First-principles data

rMS-RPBEl gives MnGa₄ (Im3̄m, #229) (+1% biaxial strain in the (111) plane) a total magnetic moment per atom of 0.00 μB per atom.
r²SCAN predicts that Hg₃ZnSe₃Te (Pm, #6) (remark: without LO-TO splitting) has a highest Γ-point phonon frequency of 209 cm^-1.
PBEsol predicts that MgCdO2 (R3m) (at 2 GPa) has a frequency of the lowest Γ-point optical mode (negative values denote imaginary frequencies) of 79.21 cm^-1.
r²SCAN predicts that KRbNa₂Se₂ (P4mm, #99) has an E_form of -1.31 eV per atom.